Ru3Hf2LuSi3 (#38) (wavelength: 633, thickness: 10) was studied in r²SCAN+rVV10, for the best-conducting or the mean polarisation (remark: above a zero of ε1 at 1.79 eV that is too damped to count), where its lowest plasmon excitation energy (polarization-averaged or polarized along the best-conducting direction) equals 19.62 eV. Within r²SCAN, for the best-conducting or the mean polarisation, NiNbTe2 (#53) (remark: above a zero of ε1 at 0.75 eV that is too damped to count) is found to have a lowest plasmon excitation energy (polarization-averaged or polarized along the best-conducting direction) of 19.34 eV. Within r²SCAN+rVV10, for the best-conducting or the mean polarisation, YNiSi3 (Cmmm) is found to have a lowest plasmon excitation energy (polarization-averaged or polarized along the best-conducting direction) of 17.42 eV. Within r²SCAN, for the best-conducting or the mean polarisation, Bi2Li4Te (#139) is found to have a lowest plasmon excitation energy (polarization-averaged or polarized along the best-conducting direction) of 12.98 eV. Within r²SCAN, for the best-conducting or the mean polarisation, Al3Mg4Ge4 (#12) is found to have a lowest plasmon excitation energy (polarization-averaged or polarized along the best-conducting direction) of 15.51 eV. Within r²SCAN, for the best-conducting or the mean polarisation, CuLu3C4 (#71) is found to have a lowest plasmon excitation energy (polarization-averaged or polarized along the best-conducting direction) of 17.63 eV. Sn2Pd2Ba (#129) was studied in r²SCAN, for the best-conducting or the mean polarisation, where its lowest plasmon excitation energy (polarization-averaged or polarized along the best-conducting direction) equals 11.34 eV. Within r²SCAN+rVV10, for the best-conducting or the mean polarisation, 1T-NiTe2 is found to have a lowest plasmon excitation energy (polarization-averaged or polarized along the best-conducting direction) of 18.46 eV. LuTe2 (#129) was studied in r²SCAN+rVV10, for the best-conducting or the mean polarisation, where its lowest plasmon excitation energy (polarization-averaged or polarized along the best-conducting direction) equals 16.94 eV. Within r²SCAN, for the best-conducting or the mean polarisation, SnIn2Ca (#123) (wavelength: 499, thickness: 10) is found to have a lowest plasmon excitation energy (polarization-averaged or polarized along the best-conducting direction) of 12.22 eV. Within r²SCAN+rVV10, for the best-conducting or the mean polarisation, Cu2BaNaAs2 (#164) is found to have a lowest plasmon excitation energy (polarization-averaged or polarized along the best-conducting direction) of 12.46 eV. Ti2LiO4 (#44) (wavelength: 633, thickness: 200) was studied in PBEsol, for the best-conducting or the mean polarisation, where its lowest plasmon excitation energy (polarization-averaged or polarized along the best-conducting direction) equals 2.04 eV.